We ran rev-vdW-DF2 on Ru(Me-amd) adsorbed on Ru(10-11) (Me-amd: N,N'-dimethylacetamidinate) and found that its net charge of the adsorbed species by Bader analysis is -0.52 e, its ΔΦ upon adsorption (1 adsorbate per 0.93 nm²) is -1.28 eV and its top harmonic vibrational frequency of the adsorbed species is 3024 1/cm.